amorphous InGaZnO4 of low density (5.53 g/cm³), Ga atom (bonded to 4 O; 3.93 Å from the defect) at an O vacancy holding one H (charge -1; as H on metal; the missing O was bonded to 3 In and 1 Ga; nearest metals Zn at 1.4 Å, In at 1.8 Å, In at 2.3 Å, Ga at 3.0 Å and Ga at 3.5 Å); DFT (r2SCAN) (remark: not checked against measurements; a learned potential made the glass; metals trap two of the electrons, and in HSE06 such forms are almost never as stable as charge +1; includes a lasting rearrangement of the glass; without the cell's charged background, about 0.2 eV higher per unit of positive charge; with the core hole its sign may differ); initial-state Ga 1s binding-energy shift (relative to its element's mean in the defect-free film): -0.03 eV; initial-state Ga 1s binding-energy shift (relative to the same atom without the defect): -0.34 eV